According to HSE06 hybrid DFT, the O–H complex (O<sub>i</sub>–H<sub>i</sub>) in ferroelectric orthorhombic hafnium oxide (charge 0, spin 1/2, about C1 symmetry, nucleus: O with 1 H at 0.99 Å and 3 Hf at 2.14 to 2.40 Å, part of the defect, 2.29 Å from the atom with the most spin) (remark: this charge is never the stable one; the electron may be partly the host's own) has a p contribution to the site's PAW-sphere spin magnetisation of 0.013 electrons.
At the r2SCAN meta-GGA level, an In atom (bonded to 6 O; 3.82 Å from the defect) at interstitial H (charge -1; as a hydroxyl; nearest metals Zn at 2.5 Å, Ga at 2.5 Å, In at 2.7 Å, In at 2.8 Å and Ga at 3.0 Å) in a-InGaZnO (In:Ga:Zn = 3:2:1) (remark: not checked against measurements; a learned potential made the glass; metals trap two of the electrons, and in HSE06 such forms are almost never as stable as charge +1; without the cell's charged background, about 0.2 eV higher per unit of positive charge; with the core hole its sign may differ) shows an initial-state ΔBE(In 1s) vs. the In mean in the defect-free film of 0.06 eV and an initial-state In 1s core-level shift (CLS) from the same atom's binding energy in the pristine structure of 0.04 eV.